The vacancy–H complex (V_Cd–H_i) in CdTe (charge +1, atom: Te with 3 Cd at 2.77 to 2.80 Å, 2.6 Å from the defect) was studied in HSE06 ΔSCF on r2SCAN geometries (remark: such values missed their lab check, which had only other elements), where its Te 3d core-level shift relative to the perfect crystal equals -0.25 eV.